[r²SCAN, against HSE06's band edges] AlCu2BS4 (space group I-4, #82), phosphorus atom occupying a sulfur lattice site: deepest defect level measured from the nearest band edge = 1.24 eV, dopant acceptor level above the VBM = 1.24 eV
[a hydrogen-like model (on r²SCAN's band mass)] BiAg3S3 (space group R3c, #161), lead atom occupying a bismuth lattice site (remark: a hydrogen-like estimate): deepest defect level measured from the nearest band edge = 0.03 eV, dopant acceptor level above the VBM = 0.03 eV
[a hydrogen-like model (on r²SCAN+rVV10's band mass)] GaBe2CuTe4 (space group I-42m, #121), lithium atom occupying a beryllium lattice site (remark: a hydrogen-like estimate): deepest defect level measured from the nearest band edge = 0.05 eV, dopant acceptor level above the VBM = 0.05 eV
[r²SCAN, against HSE06's band edges] NbGaBa2O6 (space group P6_3/mmc, #194), potassium atom occupying a barium lattice site: deepest defect level measured from the nearest band edge = 0.80 eV, dopant acceptor level above the VBM = 0.80 eV
[r²SCAN+rVV10, against HSE06's band edges] wurtzite MgTe (space group P63mc), interstitial H: deepest defect level measured from the nearest band edge = 1.50 eV, donor level below the CBM = 1.87 eV, E_A − E_V = 1.50 eV, E_f(H_i⁺, E_F = E_VBM) = 0.57 eV
[r²SCAN+rVV10, against HSE06's band edges] BeZn2CdTe4 (space group I-4, #82), interstitial hydrogen: deepest defect level measured from the nearest band edge = 0.83 eV, donor level below the CBM = 1.65 eV, E_A − E_V = 0.83 eV, E_f(H_i⁺, E_F = E_VBM) = 1.29 eV
[r²SCAN, against HSE06's band edges] TiCu4S4 (space group R3m, #160), phosphorus atom occupying a sulfur lattice site: deepest defect level measured from the nearest band edge = 0.55 eV
[r²SCAN, against HSE06's band edges] InAgP2O7 (space group P2_1/c, #14), silicon atom occupying a phosphorus lattice site: deepest defect level measured from the nearest band edge = 1.86 eV, E_A − E_V = 1.86 eV, classical capture barrier = 0.60 eV, acceptor PL peak energy = 1.59 eV
[r²SCAN+rVV10, against HSE06's band edges] BeSe (space group P6_3mc, #186), arsenic atom occupying a selenium lattice site: deepest defect level measured from the nearest band edge = 1.03 eV, E_A − E_V = 1.03 eV, classical capture barrier = 3.31 eV, acceptor PL peak energy = 2.41 eV
[r²SCAN+rVV10, against HSE06's band edges] Te4S5 (space group C2, #5), interstitial hydrogen: deepest defect level measured from the nearest band edge = 0.79 eV, donor level below the CBM = 0.80 eV, E_A − E_V = 0.98 eV, E_f(H_i⁺, E_F = E_VBM) = 0.41 eV
[a hydrogen-like model (on r²SCAN+rVV10's band mass)] Cu2HgGeTeSe3 (space group Cm), interstitial H (remark: a hydrogen-like estimate): deepest defect level measured from the nearest band edge = 0.00 eV, donor level below the CBM = 0.00 eV
[r²SCAN, against HSE06's band edges] TiGeO4 (space group Cmmm, #65), aluminum atom occupying a titanium lattice site: deepest defect level measured from the nearest band edge = 0.42 eV, E_A − E_V = 0.42 eV, classical capture barrier = 0.56 eV, acceptor PL peak energy = 1.49 eV
[r²SCAN+rVV10, against HSE06's band edges] In2Ag2Se3S (space group C2, #5), arsenic atom occupying a selenium lattice site: deepest defect level measured from the nearest band edge = 0.45 eV, E_A − E_V = 0.72 eV, classical capture barrier = 0.47 eV, acceptor PL peak energy = 0.55 eV
[r²SCAN+rVV10, against HSE06's band edges] MoW3Se8 (space group P-6m2, #187), interstitial hydrogen: deepest defect level measured from the nearest band edge = 0.32 eV, donor level below the CBM = 0.32 eV, E_A − E_V = 1.32 eV, E_f(H_i⁺, E_F = E_VBM) = 0.95 eV
[a hydrogen-like model (on r²SCAN+rVV10's band mass)] Sn2TlMg2As5 (space group C222, #21), germanium atom occupying a thallium lattice site (remark: a hydrogen-like estimate): deepest defect level measured from the nearest band edge = 0.01 eV, germanium donor binding energy = 0.01 eV
[r²SCAN, against HSE06's band edges] Bi2Y4O11 (space group C2, #5), chromium atom occupying an yttrium lattice site: deepest defect level measured from the nearest band edge = 0.74 eV
[r²SCAN+rVV10, against HSE06's band edges] TiHfPt2Ba4O12 (space group R3m, #160), potassium atom occupying a barium lattice site: deepest defect level measured from the nearest band edge = 0.53 eV, dopant acceptor level above the VBM = 0.53 eV
[r²SCAN+rVV10, against HSE06's band edges] CdBe3Se4 (space group Pna21), As on Se's site: deepest defect level measured from the nearest band edge = 1.02 eV, E_A − E_V = 1.02 eV, classical capture barrier = 4.27 eV, acceptor PL peak energy = 2.38 eV
[r²SCAN+rVV10, against HSE06's band edges] Be4PoTe3 (space group P-43m, #215), interstitial hydrogen: deepest defect level measured from the nearest band edge = 0.68 eV, donor level below the CBM = 1.52 eV, E_A − E_V = 0.68 eV, E_f(H_i⁺, E_F = E_VBM) = 1.54 eV
[r²SCAN+rVV10, against HSE06's band edges] SnHf2O5 (space group P2_1/c, #14), scandium atom occupying a hafnium lattice site: deepest defect level measured from the nearest band edge = 0.54 eV, dopant acceptor level above the VBM = 0.54 eV
[r²SCAN+rVV10, against HSE06's band edges] Zr2O2SeS (space group P21), interstitial H: deepest defect level measured from the nearest band edge = 0.79 eV, donor level below the CBM = 0.79 eV, E_A − E_V = 2.37 eV, E_f(H_i⁺, E_F = E_VBM) = -0.14 eV
[r²SCAN+rVV10, against HSE06's band edges] MgCd2Se2S (space group Cmc21), As on Se's site: deepest defect level measured from the nearest band edge = 1.02 eV, donor level below the CBM = 1.88 eV, E_A − E_V = 1.02 eV, classical capture barrier = 1.02 eV, acceptor PL peak energy = 1.13 eV
[r²SCAN+rVV10, against HSE06's band edges] C3F4 (space group Pbcn), B on C's site: deepest defect level measured from the nearest band edge = 3.27 eV, donor level below the CBM = 3.61 eV, E_A − E_V = 3.38 eV, classical capture barrier = 1.55 eV, acceptor PL peak energy = 2.43 eV
[r²SCAN+rVV10, against HSE06's band edges] CaTl2Se2 (space group P-3m1, #164), interstitial hydrogen: deepest defect level measured from the nearest band edge = 0.17 eV, donor level below the CBM = 0.95 eV, E_A − E_V = 0.17 eV, E_f(H_i⁺, E_F = E_VBM) = 1.63 eV
[r²SCAN+rVV10, against HSE06's band edges] Al5Ga4Sb9 (space group P3m1, #156), interstitial hydrogen: deepest defect level measured from the nearest band edge = 0.36 eV, donor level below the CBM = 0.78 eV, E_A − E_V = 0.36 eV, E_f(H_i⁺, E_F = E_VBM) = 1.52 eV
[r²SCAN+rVV10, against HSE06's band edges] Sn7HfMg8Ag8K8O32 (space group P1, #1), palladium atom occupying a silver lattice site: deepest defect level measured from the nearest band edge = 0.96 eV, donor level below the CBM = 2.05 eV, E_A − E_V = 1.98 eV, classical capture barrier = 2.10 eV, acceptor PL peak energy = 1.65 eV
[r²SCAN+rVV10, against HSE06's band edges] Be4CdTe5 (space group C2, #5), interstitial hydrogen: deepest defect level measured from the nearest band edge = 0.75 eV, donor level below the CBM = 1.91 eV, E_A − E_V = 0.75 eV, E_f(H_i⁺, E_F = E_VBM) = 1.34 eV
[a hydrogen-like model (on r²SCAN+rVV10's band mass)] Al4Sb2Te2Se (space group Cc), Mg on Al's site (remark: a hydrogen-like estimate): deepest defect level measured from the nearest band edge = 0.07 eV, magnesium acceptor depth relative to the valence band edge = 0.07 eV
[r²SCAN+rVV10, against HSE06's band edges] ottemannite Sn2S3 (space group Pnma), interstitial H: deepest defect level measured from the nearest band edge = 0.25 eV, donor level below the CBM = 0.25 eV, E_A − E_V = 0.99 eV, E_f(H_i⁺, E_F = E_VBM) = 0.45 eV
[r²SCAN+rVV10, against HSE06's band edges] CdHgMg2Se4 (space group I-42m, #121), interstitial hydrogen: deepest defect level measured from the nearest band edge = 0.25 eV, donor level below the CBM = 0.25 eV, E_A − E_V = 1.73 eV, E_f(H_i⁺, E_F = E_VBM) = 0.24 eV
[r²SCAN+rVV10, against HSE06's band edges] SnPbK2Br2Cl4 (space group P1, #1), sulfur atom occupying a chlorine lattice site: deepest defect level measured from the nearest band edge = 0.77 eV, dopant acceptor level above the VBM = 0.77 eV
[r²SCAN+rVV10, against HSE06's band edges] CdAg2GeTeSe3 (space group Cm, #8), palladium atom occupying a silver lattice site: deepest defect level measured from the nearest band edge = 0.17 eV, donor level below the CBM = 0.53 eV, classical capture barrier = 0.41 eV, acceptor PL peak energy = 0.42 eV